| Crystal | Space group | System | Theory | Remark | Result | measured |
|---|---|---|---|---|---|---|
| Zr2HfSi | P42/n | (310) facet | DFT (r2SCAN) | - | surface energy per unit area 2.01 J/m² | - |
| Zr3MgN | Pm-3m | (221) facet | DFT (r2SCAN) | - | surface energy per unit area 1.97 J/m² | - |
| ScLuSr3O6 | C2 | - | DFT (r2SCAN) | - | volume 15.6 Å³ per atom | - |
| HgV2O6 | C2/m | - | r2SCAN+rVV10 | - | compression modulus 91 GPa | - |
| Rb3GdMgHfO6 | P-6c2 | - | r2SCANh | - | calculated VBM–CBM gap 5.02 eV | - |
| Sc2Ca7O10 | C2/m | - | DFT (r2SCAN) | - | total magnetic moment per atom 0.00 μ_B/atom | - |
| Bi2O3 | Fd-3m | - | hybrid DFT (HSE06) | - | calculated minimum direct band gap 4.09 eV; bandgap calculated with spin–orbit coupling (SOC) 3.39 eV | Bi2O3 (phase not stated): band gap 2.8 eV (n-type); Bi2O3 (β, tetragonal, P-421c): band gap 2.58 eV |
| ZnCuLa | Pnma | - | DFT (r2SCAN) | - | compression modulus 60 GPa | - |
| Tl2TeO3 (thallium(I) tellurite) | P-1 | - | DFT (r2SCAN) | - | formation energy -0.98 eV atom⁻¹ | - |
| Ti4LuC2O4 | P2/m | - | DFT (r2SCAN) | - | formation energy -2.47 eV atom⁻¹ | - |
| Sr2ZrGeO6 | I4/m | (211) surface | DFT (r2SCAN) | - | surface energy per unit area 1.31 J/m² | - |
| Zr12U18C29 | Pm | without spin polarization | DFT (r2SCAN) | - | calculated density 11.16 g cm⁻³; cohesion energy 7.09 eV atom⁻¹; DOS at the Fermi level 0.782 per eV per atom | - |
| Y2Co17 | P63/mmc | interstitial H | DFT (r2SCAN) | - | H binding energy (one added atom) 0.23 eV; ΔV on adding one H atom 1.5 Å³ | - |
| CuSc2Si | Pmc21 | - | DFT (r2SCAN) | - | formation energy -0.57 eV atom⁻¹ | - |
| Ge12Si12O47Te | P1 | (10-1) facet | DFT (r2SCAN) | may be polar | surface energy per unit area 0.99 J/m² | - |
| Al8FeTc3 | P4/mmm | - | DFT (r2SCAN) | - | signed spin polarisation of the current (majority +, minority −) 23 %; lowest plasma frequency ωp along any direction 2.50 eV; largest plasma energy ħω_p along any direction 2.95 eV; resistivity × mean free path (ρλ) 22.2 10⁻¹⁶ Ω m²; minimum ρλ over the transport axes 19.2 10⁻¹⁶ Ω m²; worst-axis ρλ product 24.0 10⁻¹⁶ Ω m² | - |
| Li7Sr8Mg3Ga8Al14N31 | P1 | - | DFT (r2SCAN) | - | compression modulus 126 GPa | - |
| CsC8 (caesium graphite) | P6/mmm | (0001) facet | r2SCAN+rVV10 | - | surface energy per unit area 0.30 J/m² | - |
| HfTe4 | P4/mcc | - | r2SCAN+rVV10 | - | volume 31.3 Å³ per atom | - |
| Fe2Mn4V5 | P4/mmm | (102) facet | DFT (r2SCAN) | - | surface energy per unit area 2.49 J/m² | - |
| Sc2Si | Pnma | - | DFT (r2SCAN) | - | formation energy -0.65 eV atom⁻¹ | - |
| MoZrC2 | P63/mmc | (11-28) facet | DFT (r2SCAN) | - | surface energy per unit area 2.76 J/m² | - |
| Sn2Hf3C2 | P-3m1 | (0001) facet | DFT (r2SCAN) | - | work function 5.17 eV | - |
| K2V3O8 | P4bm | ion: Cu, by: interstitial, directions: 1 | r2SCAN+U (on a learned potential's structures, which DFT didn't relax again where its forces were small, with any size correction from that potential's own relaxations) | - | migration energy Em of Cu_i along the easiest route 0.86 eV | - |
| Pd5Be4P | P4/mmm | (100) surface | RPBE | - | RPBE-calculated hydrogen adsorption energy ΔE_H* -0.40 eV; RPBE-calculated sulfur adsorption energy ΔE_S* -1.82 eV; RPBE adsorption energy difference E_ads(H) − E_ads(S) 1.42 eV | - |
| Ge2ON2 | Cmc21 | H_i | the study of a defect in HSE06 (with r2SCAN+rVV10's lattice and size correction) | - | depth of the hydrogen interstitial donor level below the conduction band edge, from HSE06 0.72 eV; defect acceptor charge transition level (CTL) relative to EV from the HSE06 hybrid functional 3.88 eV; deepest defect level from the nearest band edge (HSE06) 0.72 eV; HSE06 formation energy of H_i⁺ at the VBM (H2 gas reference) -1.87 eV | - |
| GaCoSc2 | Amm2 | - | DFT (r2SCAN) | the magnetic order is undecided | total magnetic moment per atom 0.16 μ_B/atom | - |
| Pd2Ge | Pnma | - | r2SCAN+rVV10 | - | volume 15.0 Å³ per atom | - |
| Ni15O14 | C2/m | - | DFT (r2SCAN) | - | calculated density 6.90 g cm⁻³; ΔE vs. competing phases 40 meV atom⁻¹; cohesion energy 4.87 eV atom⁻¹; DOS at the Fermi level 0.03 per eV per atom | - |
| Al7Ga8Ag16LaSe32 | P-4 | - | DFT (r2SCAN) | - | total magnetic moment per atom 0.00 μ_B/atom | - |
| InRhCoSc | F-43m | - | DFT (r2SCAN) | - | site magnetic moment (max.) 1.39 μB; magnetization 0.00 T; modulus of the electron spin polarization P(EF) 0.00 %; lowest energy among non-FM spin configurations, referenced to FM -72.5 meV per magnetic atom | - |
| SnO5Se | C2/c | - | r2SCAN+rVV10 | - | energy separation to the next conduction band at the CBM 1.69 eV; smallest separation ΔE_min to the next band for near-edge hole states 0.15 eV; lowest hole effective mass in any crystal direction 2.28 m_0; mh* along the heaviest direction 16.02 m_0; magnitude of the exchange splitting of the valence band edge 0.00 eV; vertical energy spacing from the valence band edge to the next band below 0.42 eV | - |